Simulation summary

* thermal ABC-type ALD of Al3Sc (A = ScCl3, B = AlI3, C = H2) on Al/Sc-terminated Al3Sc(111), doses: 10 Pa for 2 s then 100 Pa for 10 s then 100 Pa for 10 s, with 5 s purges: a mean-field microkinetic model on optB88-vdW//rev-vdW-DF2 (worse than guessing on published processes) (remark: this model missed its lab check; no growth of Al3Sc, with solid ScI3 favoured; that may be false, as this functional puts deposition too far uphill; not yet steady) net Al growth per cycle (200 °C) -0.030 atoms/nm², net Sc growth per cycle (200 °C) -0.0077 atoms/nm²
* thermal ALD of RuAl on Al-terminated RuAl(100) from Ru(acac)2(CO)2, then Al(C2H5)3, doses: 10 Pa for 2 s then 100 Pa for 10 s, with 5 s purges, acac: acetylacetonate: a mean-field microkinetic model on RPBE//rev-vdW-DF2 (worse than guessing on published processes) (remark: this model missed its lab check; the model has no sink for the precursor's carbon, so any that stays limits growth; no growth of RuAl, with solid Al2O3 favoured; that may be false, as this functional puts deposition too far uphill; not yet steady) net Al growth per cycle (400 °C) 0.0092 atoms/nm², net Ru growth per cycle (400 °C) 0.00 atoms/nm²
* thermal ALD of TiAl on Al-terminated γ-TiAl(110) from Ti(C6H6)2, then AlH(CH3)2, doses: 10 Pa for 2 s then 100 Pa for 10 s, with 5 s purges: a mean-field microkinetic model on RPBE//rev-vdW-DF2 (worse than guessing on published processes) (remark: this model missed its lab check; the model has no sink for the precursor's carbon, so any that stays limits growth; saturation is unsure, as dense layers rebuild the surface; the cycles deposit an excess of the co-reactant's metal, with solid C favoured; the co-reactant alone keeps depositing its own metal) net Al growth per cycle (300 °C) 3.7 atoms/nm², net Ti growth per cycle (300 °C) 0.00 atoms/nm², net Al growth per cycle (400 °C) 240 atoms/nm², net Ti growth per cycle (400 °C) 0.00 atoms/nm²
* thermal ALD of Al3Ti on Al-terminated Al3Ti(110) from Ti(CH3)Cl3, then Al(CH3)3, then H2, doses: 10 Pa for 2 s then 100 Pa for 10 s then 100 Pa for 10 s, with 5 s purges: a mean-field microkinetic model on RPBE//rev-vdW-DF2 (worse than guessing on published processes) (remark: this model missed its lab check; the model has no sink for the precursor's carbon, so any that stays limits growth; saturation is unsure, as dense layers rebuild the surface; no growth of Al3Ti, with solid TiC favoured; that may be false, as this functional puts deposition too far uphill; the co-reactant alone keeps depositing its own metal) net Al growth per cycle (300 °C) 0.00 atoms/nm², net Ti growth per cycle (300 °C) 0.00 atoms/nm²